First-principles data

1. TbPt3Zn2 [P6_3/mmc, no. 194], (21-30) surface: r2SCAN meta-GGA E_surf 1.53 J/m2
2. Y10NiAl3 [P6_3/mmc, no. 194], (30-31) surface: r2SCAN meta-GGA E_surf 1.12 J/m2
3. BaMg2O3 [C2/m, no. 12], (001) surface: r2SCAN meta-GGA E_surf 0.50 J/m2
4. W2Al [P4_2/mnm, no. 136], (100) surface: r2SCAN meta-GGA E_surf 2.85 J/m2
5. antiperovskite Rb3AuO [Pm-3m], (310) surface: r2SCAN meta-GGA E_surf 0.25 J/m2
6. Hf3V2Ga6 [Pmmn, no. 59], (010) surface: r2SCAN meta-GGA E_surf 1.87 J/m2
7. ZnSiBi2 [I-42d, no. 122], (114) surface: r²SCAN+rVV10 E_surf 0.60 J/m2
8. ErZnAsO [P4/nmm, no. 129], (001) surface: r2SCAN meta-GGA E_surf 0.81 J/m2
9. LiCaSb [Pnma, no. 62], (001) surface: r²SCAN+rVV10 E_surf 0.84 J/m2
10. TaCo2B2 [C2/m, no. 12], (31-2) surface: r2SCAN meta-GGA E_surf 2.70 J/m2
11. Rb2CaCl4 [I4/mmm, no. 139], (100) surface: r²SCAN+rVV10 E_surf 0.24 J/m2
12. SrS2 [I4/mcm, no. 140], (100) surface: r²SCAN+rVV10 E_surf 0.78 J/m2
13. AgCuZnGeTe4 [I-4], (110) surface: r²SCAN+rVV10 (remark: may be polar) E_surf 0.52 J/m2
14. ZrMn2 [P63/mmc], (21-30) surface: r2SCAN meta-GGA E_surf 2.02 J/m2
15. B1 CsF, (311) surface: r²SCAN+rVV10 E_surf 0.37 J/m2
16. ZnBe3Te4 [P-43m, no. 215], (210) surface: r²SCAN+rVV10 E_surf 0.69 J/m2
17. LaPdPtGa2 [P4/nmm, no. 129], (104) surface: r2SCAN meta-GGA E_surf 1.24 J/m2
18. ScCuAl [Amm2, no. 38], (110) surface: r2SCAN meta-GGA E_surf 1.51 J/m2
19. Rh2MnPb [Fm-3m], (110) surface: r2SCAN meta-GGA E_surf 1.25 J/m2
20. Ti4CrCuGe5 [I222, no. 23], (110) surface: r2SCAN meta-GGA E_surf 1.16 J/m2
21. Li2AgAsS4 [I-42m], (114) surface: r2SCAN meta-GGA E_surf 0.45 J/m2
22. AgIn3P2Se2 [P-4m2, no. 115], (001) surface: r²SCAN+rVV10 (remark: may be polar) E_surf 1.00 J/m2
23. HfSn2O6 [P4_2/mnm, no. 136], (100) surface: r2SCAN meta-GGA E_surf 1.47 J/m2
24. Ti5CuSb2 [I4/mcm, no. 140], (101) surface: r2SCAN meta-GGA E_surf 1.53 J/m2
25. Co4InGe3 [R3, no. 146], (21-31) surface: r2SCAN meta-GGA E_surf 1.21 J/m2
26. Mg6SiO8 [Fm-3m, no. 225], (210) surface: r2SCAN meta-GGA E_surf 1.70 J/m2
27. Ca3Ga2O6 [P21/c], (10-2) surface: r2SCAN meta-GGA (remark: perhaps lowered by a distortion) E_surf 0.88 J/m2
28. CsVN2 [Fd-3m], (111) surface: r2SCAN meta-GGA E_surf 1.12 J/m2
29. MnFe4Ga [P-1, no. 2], (11-1) surface: r2SCAN meta-GGA E_surf 2.13 J/m2
30. TiV2C2 [Immm, no. 71], (001) surface: r2SCAN meta-GGA E_surf 3.04 J/m2
31. LiSCN [Pnma, no. 62], (111) surface: r²SCAN+rVV10 E_surf 0.23 J/m2
32. CdSiP2 [I-42d], (102) surface: r²SCAN+rVV10 E_surf 0.97 J/m2